Simulation summary

* orthorhombic (Pca2_1) Hf₀.₅Zr₀.₅O₂(111) ferroelectric capacitor with Ru(0001) electrodes at zero bias, 6 cation planes thick, ordered alloy, hcp Ru strained to fit the film, abrupt single-domain model, polarization counted from cubic fluorite, with Ta in place of all the outermost cations and 1/2 O added for each outermost cation at its top interface, polarized away from the top interface: PBEsol on r²SCAN+rVV10 geometries (remark: not checked against measurements) out-of-plane electric field in the film (negative if it opposes the polarization) 5.1 MV/cm
* orthorhombic (Pca2_1) Hf₀.₅Zr₀.₅O₂(001) ferroelectric capacitor with Mo(110) electrodes at zero bias, 8 cation planes thick, ordered alloy, bcc Mo strained to fit the film, abrupt single-domain model, polarization counted from cubic fluorite, with 1/2 O added and 1/2 H added for each outermost cation at its top interface, polarized away from the top interface: r²SCAN+rVV10 (remark: not checked against measurements) out-of-plane electric field in the film (negative if it opposes the polarization) -2.3 MV/cm
* orthorhombic (Pca2_1) Hf₀.₅Zr₀.₅O₂(001) ferroelectric capacitor with W(110) electrodes at zero bias, 8 cation planes thick, ordered alloy, bcc W strained to fit the film, single domain, polarization counted from cubic fluorite, with Si in place of all the outermost cations at its top interface, polarized toward the top interface: RPBE on r²SCAN+rVV10 geometries (remark: not checked against measurements) out-of-plane electric field in the film (negative if it opposes the polarization) -1.5 MV/cm
* short-circuited Pt(111)/wurtzite Al₀.₆₇Sc₀.₃₃N(0001)/Pt(111) capacitor, 8 cation planes thick, ordered alloy with zigzag chains of the rarer cation, fcc Pt strained to fit the film, abrupt single-domain model: TASK on r²SCAN+rVV10 geometries (remark: not checked against measurements) out-of-plane electric field in the film (negative if it opposes the polarization) 2.1 MV/cm
* (001)-oriented SrRuO₃/P4mm-PbTiO₃/SrRuO₃ heterostructure with SrO-terminated electrodes under short-circuit boundary conditions, 17 cation planes thick, ending in TiO2, cubic perovskite SrRuO3 strained to fit the film, abrupt single-domain model, with Hf in place of all the outermost cations at its top interface, polarized away from the top interface: RPBE on r²SCAN+rVV10 geometries (remark: not checked against measurements; sensitive to spin; carriers spilled into the film in r2SCAN+rVV10, so barriers and fields reflect a pinned band edge, not the interface) out-of-plane electric field in the film (negative if it opposes the polarization) -3.6 MV/cm
* short-circuited CoSi₂/o-Hf₀.₅Zr₀.₅O₂/CoSi₂ heterostructure (polar Pca2_1 phase, Co-terminated electrodes, all layers (001)-oriented), 8 cation planes thick, ordered alloy, fluorite-type CoSi2 strained to fit the film, abrupt single-domain model, polarization counted from cubic fluorite: PBEsol in Quantum ESPRESSO on r²SCAN+rVV10 geometries (remark: not checked against measurements; the electrode is strained by up to 5.1%) out-of-plane electric field in the film (negative if it opposes the polarization) 6.2 MV/cm